Calculated properties

Within HSE06 on r2SCAN geometries, a Zn atom (bonded to 4 O; to 5 O without the defect; 2.26 Å from the defect) at interstitial H (charge +1; as a hydroxyl; nearest metals Zn at 2.3 Å, In at 2.6 Å, In at 2.7 Å, In at 2.8 Å and In at 3.0 Å) in amorphous In-Zn mixed oxide with a molar In-to-Zn ratio of 2:1 (remark: such values missed their lab check; a learned potential made the glass) is found to have a C_Q(⁶⁷Zn) of 30.7 MHz.
A defect pair of a Hf-for-In substitution and a N-for-O substitution in c-indium(III) oxide (global-minimum configuration found for each charge state) was studied in r2SCAN (remark: the pair may not be bound; its two charges lie on unlike sites or axes; not checked against measurements), where its (2+/1+) defect level above the top of the valence band equals 0.48 eV, its pressure coefficient of the (+2/+1) transition level relative to the valence band maximum equals -16 meV/GPa and its pressure coefficient of the (+2/+1) transition level relative to the conduction band, as depth below the CBM equals 50 meV/GPa.